Computed values

Q: What does hybrid DFT (HSE06) give for Ba2SbSnP (space group P21/m)?
A: The ΔH_f is -0.93 eV atom⁻¹.

Task: estimate the r2SCAN+SOC result for Sr2Mg2SiGe (space group P4mm).
Answer: electronic density of states near the Fermi level (within about 0.4 eV) 0.081 states/eV per atom

Task: estimate the vdW-DF result for the (100) surface plane of AgAl (space group P4/mmm) (7.1 Å thin film).
Answer: WF 3.76 eV

Task: estimate the r2SCAN+rVV10 result for Ni incorporated on the Co sublattice (Ni_Co) in TiCo2Al5 (space group I4/mmm) (1 of 8 replaced).
Answer: energy of substitution -0.35 eV

Task: estimate the PBEsol+DMFT result for MoSe2 (space group Pa-3).
Answer: largest long-lived d-shell local moment in the paramagnetic state 1.832 Bohr magnetons and largest instantaneous d-electron local moment 2.413 Bohr magnetons

Q: What does DFT (LDA) give for HfZrFe2Cu (space group Cc) (remark: doubtful: it includes the strain energy of another functional's geometry)?
A: The ΔH_mix relative to Zr2Fe2Cu (C2/c) and Hf2Fe2Cu (C2/c) is 1.977 meV per atom.

Task: estimate the PBEsol+DMFT result for Sr3TiFe2O9 (space group P-3m1).
Answer: largest long-lived d-shell local moment in the paramagnetic state 3.763 Bohr magnetons and largest instantaneous d-electron local moment 3.924 Bohr magnetons

Q: What does vdW-DF3-opt2 give for YWB4 (space group Pbam) (remark: doubtful: it includes the strain energy of another functional's geometry)?
A: The ΔH_f is -0.63 eV atom⁻¹.